First-principles data

At the PBEsol on r2SCAN+rVV10 geometries level, a substrate-free ZrO2 film with a thickness of 6 cation layers, cut parallel to the (111) plane of the polar Pca21 crystal (polar axis c, with 1 × (OH⁻ added on the positive face and H⁺ added on the negative face), doped with 1 Al for Zr and 1 interstitial H per 46 Å² cell, dopants in the outermost cation layer at the polarization's negative face) (remark: not checked against measurements; includes a lasting rearrangement of the host; sensitive to the arrangement of H) shows a change on doping in the vacuum-level step (polarization's positive face minus polarization's negative face) of -0.70 eV. According to r2SCAN+rVV10, the etch step *Ga + *OH + HI(g) → *Ga-I + H2O(g) (HI turning OH into H2O) on hydroxylated β-Ga2O3(010) with 5.8 terminal and 5.8 bridging OH per nm² (lateral cell size: 1.37 nm²) (remark: the saddle covers only a later part of the step) has a zero-point correction to the activation barrier (from the start of the path) of 0.00 eV and a zero-point correction to the transition-state energy (relative to the separated reactants) of 0.15 eV.